We ran harmonic transition-state theory on RPBE//rev-vdW-DF2 on the reaction SiCl$_{3}$N(C(CH$_{3}$)(NCH$_{3}$))(CH$_{3}$)* → Me-amd* + SiCl$_{3}$* on Ni/Si-terminated NiSi(010) (axes b < a < c) (Me-amd: N,N'-dimethylacetamidinate) (remark: a lower, chelated state may have been missed; may include a sideways shift of the top layer, which this method favours; the saddle is mainly another motion than the bond's breaking) and found that its log10(k$_{f}$/s⁻¹) at 200 °C is -2.3, its log10(k$_{f}$/s⁻¹) at 300 °C is 0.4 and its log10(k$_{f}$/s⁻¹) at 400 °C is 2.2.
We ran harmonic transition-state theory on optB88-vdW//rev-vdW-DF2 on CH$_{3}$OH* → CH$_{3}$* + OH* on CO/Rh(211) (CO precoverage = 9.4 nm⁻²) (slab cell with a surface area of 1.07 nm²) (remark: the same calculation in rev-vdW-DF2 missed its lab check on clean surfaces' barriers) and found that its log10(k$_{f}$/s⁻¹) at 200 °C is -8.0, its log10(k$_{f}$/s⁻¹) at 300 °C is -4.4, its log10(k$_{f}$/s⁻¹) at 400 °C is -1.8 and its log10 of the reactive sticking probability at 300 °C, assuming no blocking by the layer is -15.4.
We ran harmonic transition-state theory on r²SCAN+rVV10//rev-vdW-DF2 on the Al–EtCp bond-breaking step Al(N(CH$_{3}$)$_{2}$)2(EtCp)* → Al(N(CH$_{3}$)$_{2}$)2* + EtCp* on Al/Co-terminated CoAl(110) (remark: the same calculation in rev-vdW-DF2 missed its lab check on barriers; an adsorbate's ring lies on the surface, and has nearly left its metal; the energy of spin polarization is rev-vdW-DF2's; the slab's lower magnetic state isn't used) and found that its log10(k$_{f}$/s⁻¹) at 200 °C is 8.3, its log10(k$_{f}$/s⁻¹) at 300 °C is 9.3 and its log10(k$_{f}$/s⁻¹) at 400 °C is 9.9.
When the dissociation of adsorbed N$_{2}$O into NO* and N* on Ru(0001) bearing 2.9 trimethylenemethane per nm² (1.02 nm² cell, tmm: trimethylenemethane) is calculated with harmonic transition-state theory on RPBE//rev-vdW-DF2 (remark: the reactant is unbound in this method, so this means little), the log10(k$_{f}$/s⁻¹) at 200 °C is 10.9, the log10(k$_{f}$/s⁻¹) at 300 °C is 11.3 and the log10(k$_{f}$/s⁻¹) at 400 °C is 11.5.
When the reaction Al(CH3CH(CH2)CH3)3* → Al(CH3CH(CH2)CH3)2* + CH3CH(CH2)CH3* on Al/Sc-terminated Al3Sc(111) precovered with 15.3 Al per nm² (slab cell with a surface area of 2.03 nm²) is calculated with harmonic transition-state theory on rev-vdW-DF2 (remark: this method missed its lab check on clean surfaces' barriers; the surface itself rearranges; an adsorbed state may be short-lived; the layer rearranges into a higher form than its reference, and a lower one may exist; no saddle, as the path falls straight to the products; may be too fast, as any rise to the separated fragments isn't counted), the log10(k$_{f}$/s⁻¹) at 200 °C is 13.0, the log10(k$_{f}$/s⁻¹) at 300 °C is 13.0 and the log10(k$_{f}$/s⁻¹) at 400 °C is 12.9.
When the elementary step SiH$_{3}$CH$_{3}$* → SiH$_{2}$CH$_{3}$* + H* on tetragonal MoSi$_{2}$(112) (Si termination) with N(CH$_{3}$)$_{2}$ pre-adsorbed at 4.0 per nm² (slab cell with a surface area of 1.24 nm²) is calculated with harmonic transition-state theory on optB88-vdW//rev-vdW-DF2 (remark: the same calculation in rev-vdW-DF2 missed its lab check on clean surfaces' barriers; the barrier may be too high, as the path starts above the reactants' lowest state; the saddle has no imaginary mode on a rigid slab; the barrier may be too low, as DFT didn't follow the whole path), the log10(k$_{f}$/s⁻¹) at 200 °C is -0.7, the log10(k$_{f}$/s⁻¹) at 300 °C is 1.3, the log10(k$_{f}$/s⁻¹) at 400 °C is 2.7, the log10 of the reverse rate coefficient in s⁻¹ per surface site at 300 °C, for unit coverages of the reacting species is 0.0 and the log10 of the reactive sticking probability at 300 °C, assuming no blocking by the layer is -10.6.
When adsorbed Si$_{3}$H$_{8}$ reacting with adsorbed I to give adsorbed SiH$_{3}$SiH$_{2}$SiH$_{2}$ plus adsorbed HI on the Si-terminated (10-12) surface of NbSi$_{2}$ precovered with 5.2 I per nm² (slab cell with a surface area of 1.53 nm²) is calculated with harmonic transition-state theory on rev-vdW-DF2 (remark: this method missed its lab check on clean surfaces' barriers; an adsorbed state may be short-lived; the barrier may be too high, as the path starts above the reactants' lowest state; the surface itself rearranges), the lg(k$_{f}$/s⁻¹) at 200 °C, site-normalised, unit coverages is -7.6, the lg(k$_{f}$/s⁻¹) at 300 °C, site-normalised, unit coverages is -4.2 and the lg(k$_{f}$/s⁻¹) at 400 °C, site-normalised, unit coverages is -1.8.
When the reaction Co(CH2CHCH2)(CO)3* → Co(CO)3* + CH2CHCH2* on Co/Si-terminated CoSi(100) precovered with 15.4 H per nm² (1.56 nm² cell) is calculated with harmonic transition-state theory on RPBE//rev-vdW-DF2 (remark: an adsorbed state may be short-lived; DFT didn't follow the whole path; may be too fast, as any rise to the separated fragments isn't counted; the reactant is unbound in this method, so this means little), the log10(k$_{f}$/s⁻¹) at 200 °C is 6.3, the log10(k$_{f}$/s⁻¹) at 300 °C is 7.5 and the log10(k$_{f}$/s⁻¹) at 400 °C is 8.5.